Computed values

1. MgAuF3 in Pm-3m, no. 221: PET-MAD-S 1.6 (machine-learned potential) volume per atom 12 Å3/atom
2. Li2AgCl3 in Immm, no. 71: PBEsol volume per atom 18 Å3/atom
3. Sc2InN3 in I4/mmm, no. 139: PET-OMat-S (machine-learned potential) volume per atom 12 Å3/atom
4. Rb2ClBr in P4/mmm, no. 123: PBEsol volume per atom 31 Å3/atom